KLaS$_{2}$ in R$\bar{3}$m, no. 166, S-site P by HSE06 → trap level E$_{t}$ − E$_{v}$ (0/-) 1.59 eV, trap depth E$_{c}$ − E$_{t}$ (0/-) 1.90 eV
In2SeS2 in P-3m1, S vacancy by HSE06 (remark: further charges may be stable; By its imaginary polar vibration the perfect crystal would distort at 0 K, and these numbers are for the undistorted form) → trap level E$_{t}$ − E$_{v}$ (2+/+) 1.05 eV, trap depth E$_{c}$ − E$_{t}$ (2+/+) 0.00 eV, trap level E$_{t}$ − E$_{v}$ (+/0) 1.05 eV, trap depth E$_{c}$ − E$_{t}$ (+/0) 0.00 eV